DFT results

## Si dangling bond (backed by two C and one N) with Sb substituted for the Si, near the interface of nitrided SiO2 on 4H-SiC(11-20), Δz = 0.7 Å into 4H-SiC from interface 1
DFT (r2SCAN) results
remark: one site in one model; not checked against measurements
passivation reaction energy (negative if exothermic) exchanging atoms with rhombohedral Sb and Si (Fermi level at mid-gap of 4H-SiC): 0.44 eV